Computed values

Pd3Li (Pm-3m) was studied in r2SCAN, where its density of states within about 0.2 eV of the Fermi level equals 0.952 states/eV per atom and its mean Fermi velocity equals 3.219 10⁵ m/s. Within r2SCAN, the rutile vanadium dioxide (100) surface (P42/mnm) (6.9 Å film) is found to have a density of states within about 0.2 eV of the Fermi level of 0.369 states/eV per atom, a spin polarisation near the Fermi level of 100 % and a largest spin moment on one atom of 1.248 μB. the Ti2HfCN2 (010) surface (Imm2) (4.3 Å film) was studied in BLYP, where its density of states within about 0.2 eV of the Fermi level equals 0.451 states/eV per atom. CoNiCu (Imm2) was studied in PBEsol, where its density of states within about 0.2 eV of the Fermi level equals 1.167 states/eV per atom, its mean Fermi velocity equals 2.365 10⁵ m/s, its spin polarisation near the Fermi level equals -72.63 % and its largest spin moment on one atom equals 1.660 μB. the MgSn (100) surface (Pmmn) (10.6 Å film) was studied in PBE, where its density of states within about 0.2 eV of the Fermi level equals 0.433 states/eV per atom. the Re3N (11-20) surface (P-6m2) (5.6 Å film) was studied in PBEsol, where its density of states within about 0.2 eV of the Fermi level equals 0.628 states/eV per atom. the fcc elemental silver (111) surface (12.0 Å film) was studied in BLYP, where its density of states within about 0.2 eV of the Fermi level equals 0.298 states/eV per atom. Within r2SCAN, the (001) surface of Zr3CN2 (I4/mmm) (6.9 Å film) is found to have a density of states within about 0.2 eV of the Fermi level of 0.235 states/eV per atom. the Li2AgAl (110) surface (F-43m) (6.6 Å film) was studied in PBE (remark: doubtful), where its density of states within about 0.2 eV of the Fermi level equals 0.421 states/eV per atom. Within LDA, the fcc ruthenium metal (001) surface (7.5 Å film) is found to have a density of states within about 0.2 eV of the Fermi level of 1.373 states/eV per atom. Within PBE, the cubic nickel diarsenide (001) surface (5.8 Å film) (remark: doubtful) is found to have a density of states within about 0.2 eV of the Fermi level of 0.218 states/eV per atom. the theta-Al2Cu (101) surface (5.7 Å film) was studied in LDA, where its density of states within about 0.2 eV of the Fermi level equals 0.333 states/eV per atom. Within LDA, a (100) film of NbWGe2Si2 (about 12 Å thick (on the ordered crystal's own axes), with Hf for the outermost Ge) is found to have a density of states within about 0.2 eV of the Fermi level of 0.557 states/eV per atom. A (311) thin film of metallic rhodium (Rh) (about 11 Å thick) was studied in RPBE, where its density of states within about 0.2 eV of the Fermi level equals 1.514 states/eV per atom. Within PBE+D3(BJ), the CsCl-type AuMg (110) surface (4.6 Å film) is found to have a density of states within about 0.2 eV of the Fermi level of 0.556 states/eV per atom. Within LDA, the Pd5Ni (10-10) surface (P-3m1) (9.6 Å film) is found to have a density of states within about 0.2 eV of the Fermi level of 2.026 states/eV per atom, a spin polarisation near the Fermi level of -35.45 % and a largest spin moment on one atom of 0.880 μB.